Simulation summary

With DFT (r2SCAN), we obtain for selenium substituting for sulfur in AsCuIn₂S₂ (I-4m2) (1 out of 10) a lattice parameter a of 4.110 Å, a cell parameter along the c axis of 16.89 Å, an average distance from the impurity site to the 4 nearest atoms of 2.556 Å and an atomic volume change ΔΩ/Ω0 of 0.953 %.

With hybrid DFT (HSE06), we obtain for Ge₂N₈Si₃Zr (Cc) a computed largest eigenvalue gap in the neighborhood of the Fermi level of 4.440 eV and a computed occupied-unoccupied gap of 4.440 eV.

Calculations on Ag₃La₅(110) (P4/mmm) (8.0-Å-thick slab) with DFT (PBEsol) yield a WF of 2.90 eV.

With DFT (r2SCAN), we obtain for CaMg2Cu2 (Cmc21) (remark: doubtful) a near-Fermi-level density of states (DOS, window half-width ≈ 0.2 eV) of 0.437 states/eV per atom.